First-principles data

PET-MAD-S 1.6 (machine-learned potential) gives rock salt tin monotelluride (Fm-3m) (uniaxial [110] strain of +3%) (remark: without LO-TO splitting) a highest phonon wavenumber at q = 0 (without LO–TO splitting) of 25 cm⁻¹. Experiment gives unstrained SnTe (rock salt, Fm-3m) a zone-centre TO phonon of 3.2 meV (4 K).

optB88-vdW predicts that ordered HgS0.5Te0.5 (P3m1) (remark: without LO-TO splitting) has a highest phonon wavenumber at q = 0 (without LO–TO splitting) of 243 cm⁻¹.